Task: estimate the r²SCAN-L result for Pd3CuZn2 (P4/mmm).
Answer: density of states within about 0.4 eV of the Fermi level 0.284 states/eV per atom

Task: estimate the r²SCAN+SOC result for substitutional Cd on the Al site (next to 2 As and 2 Sb) in Al3As3GaSb (Amm2) (sublattice concentration 1/12) (remark: doubtful).
Answer: substitution energy 1.24 eV

Task: estimate the r²SCAN+D3(BJ)-ATM result for AlCGa6N6 (C222_1) (large pair separation) (remark: doubtful: the moment doesn't fit the electron count, so bands are partly filled on this k-mesh).
Answer: net spin moment of the cell 1.4 μB and largest spin moment on one atom 0.264 μB

Task: estimate the DFT-r2SCAN result for a (110)-oriented MoTaW2 surface (F-43m) (slab thickness = 11.2 Å).
Answer: surface energy 3.27 J/m²

Task: estimate the DFT-HSE06 result for the (10-10) surface of Hf2Zr7 (P-62m) (14.9 Å film).
Answer: calculated band gap 0.00 eV

Task: estimate the optB88-vdW result for the (110) surface of Ga3PAs2 (Cmc21) (11.6 Å film).
Answer: ionization potential 5.13 eV

Q: What does DFT-r2SCAN give for a (100)-oriented B2V3 surface (P4/mbm) (slab thickness = 5.7 Å)?
A: The mean distance to the nearest neighbour is 2.022 Å, the distance between the film's outermost nuclei is 4.578 Å and the shortest distance between two atoms is 1.732 Å.

Q: What does DFT-PBEsol give for Co4TiW (P-6m2)?
A: The density of states within about 0.4 eV of the Fermi level is 1.443 states/eV per atom, the spin polarisation near the Fermi level is -4.03 % and the largest spin moment on one atom is 0.585 μB.

Q: What does DFT-PBEsol give for a neutral Ti-site vacancy in O6Ti2V (P4_2/mnm) (36-atom supercell, referenced to the pure elements)?
A: The formation energy is 6.76 eV.

Q: What does vdW-DF give for a (001)-oriented ScTeZr surface (P4/nmm) (slab thickness = 7.9 Å) (remark: doubtful: it includes the strain energy of another functional's geometry)?
A: The surface energy is 0.95 J/m².

Q: What does DFT-HSE06 give for Cd3Se4Sn (I-42m)?
A: The lattice constant a is 6.308 Å, the lattice constant c is 12.55 Å, the density is 5.133 g/cm³, the mean distance to the nearest neighbour is 2.698 Å and the shortest distance between two atoms is 2.667 Å.

Q: What does DFT-r2SCAN give for Al2AsGa2Sb3 (Cm)?
A: The calculated gap between filled and empty levels is 0.000 eV.

Q: What does DFT-HSE06 give for substitutional S on the O site (site 8 of 8) in HfO8Si2Ti (Pm) (sublattice concentration 1/32)?
A: The calculated widest gap near the Fermi level is 3.469 eV and the calculated gap between filled and empty levels is 3.469 eV.

Task: estimate the DFT-PBEsol result for FrCsH2O2 (Cm).
Answer: bulk modulus 23 GPa

Q: What does DFT-r2SCAN give for a neutral Sn-site vacancy (3-fold site) in InNi2Sn4Y4 (P-1) (periodic cell with 33 atoms)?
A: The density of states within about 0.4 eV of the Fermi level is 0.482 states/eV per atom.

Task: estimate the DFT-HSE06 result for SrMgGe (Pnma).
Answer: calculated smallest direct gap 0.398 eV

Q: What does DFT-r2SCAN give for a neutral Fe-on-Nb antisite in FeNb2 (I4/mmm) (27-atom host supercell, Nb-rich regime)?
A: The formation energy is 0.10 eV.

Q: What does HISS give for a (110)-oriented IrNb3Pt2 surface (P4/mmm) (slab thickness = 7.9 Å) (remark: doubtful: it includes the strain energy of another functional's geometry)?
A: The surface energy is 2.97 J/m².

Task: estimate the DFT-r2SCAN result for the (10-10) surface of SrSn2Se3 (P-3m1) (3.7 Å film).
Answer: ionization potential 4.81 eV

Q: What does GAM give for LiO2RbZn (C2/m) (remark: doubtful: it includes the strain energy of another functional's geometry)?
A: The formation energy is -1.28 eV per atom.

Task: estimate the HSE06@PBE result for a (010)-oriented AlAs2Ga2P surface (Imm2) (slab thickness = 7.9 Å).
Answer: electron affinity 3.83 eV

Task: estimate the DFT-r2SCAN result for MgPbGeSnSe4 (Imma) (remark: doubtful: the cell and its end members may not have kept one structure).
Answer: energy of mixing from MgPb2SnSe4 and MgGe2SnSe4 in the Cmmm structure 23.58 meV/atom

Task: estimate the DFT-r2SCAN result for Fe substituting for Co (site 1 of 2) in LiCoSO4F (P-1) (1 in 4).
Answer: lattice constant a 5.176 Å, lattice constant b 5.409 Å, lattice constant c 7.198 Å, mean distance from the doped site to its 6 nearest neighbours 2.090 Å and change in volume per atom 0.660 %

Task: estimate the TM result for substitutional Co on the Mo site in A15 AlMo3 (16.7% Co doping).
Answer: density of states within about 0.4 eV of the Fermi level 0.669 states/eV per atom, spin polarisation near the Fermi level 2.07 %, net spin moment of the cell 1.165 μB and largest spin moment on one atom 1.017 μB

Task: estimate the DFT-HSE06 result for AlB4N4P (Cm).
Answer: calculated band gap 1.59 eV

Q: What does DFT-HSE06 give for a (11-20)-oriented BaLiP surface (P6_3/mmc) (slab thickness = 11.2 Å)?
A: The mean distance to the nearest neighbour is 2.711 Å, the distance between the film's outermost nuclei is 9.128 Å and the shortest distance between two atoms is 2.339 Å.

Q: What does DFT (LDA) give for GaLa (Cmcm)?
A: The density of states within about 0.4 eV of the Fermi level is 0.629 states/eV per atom.

Q: What does r²SCAN+D4 give for substitutional Si on the N site (3-fold site) in N6Sr (Fddd) (sublattice concentration 1/36)?
A: The net spin moment of the cell is 1 μB and the largest spin moment on one atom is 0.180 μB.

Task: estimate the vdW-DF3-opt1 result for CaRhZn (C2/m).
Answer: density of states within about 0.4 eV of the Fermi level 0.562 states/eV per atom

Q: What does DFT-PBEsol give for a neutral As-site vacancy in As2BaMg2 (I4/mmm) (periodic cell with 45 atoms)?
A: The calculated widest gap near the Fermi level is 0.494 eV and the calculated gap between filled and empty levels is 0.000 eV.

Task: estimate the DFT-PBEsol result for a neutral Cu-site vacancy in CuGeSr (P4/nmm) (24-atom supercell, referenced to the pure elements).
Answer: formation energy 0.90 eV

Task: estimate the DFT-PBEsol result for neutral Cu in an interstitial position in Ba3Hf2MnO9 (P-3m1) (periodic cell with 30 atoms) (remark: doubtful: the moment doesn't fit the electron count, so bands are partly filled on this k-mesh).
Answer: net spin moment of the cell 6.891 μB and largest spin moment on one atom 3.225 μB